First-principles data

LDA run on monolayer NbOI₂ in the NbOI₂-type structure, ε_halogen-bridged = -2%, other axis fixed, relaxed from a polar start (remark: not checked against measurements; it has no polar well) finished: lattice constant along the metal-oxygen chain axis = 3.834 Å, lattice constant along the halogen-bridged axis = 7.254 Å, thickness between its outer atomic planes = 4.57 Å, metal dimerization (long minus short metal-metal distance across the halogen bridges) = 1.186 Å, 2D stress along the metal-oxygen chain axis (positive if tensile) = -0.05 N/m, 2D stress along the halogen-bridged axis (positive if tensile) = -1.48 N/m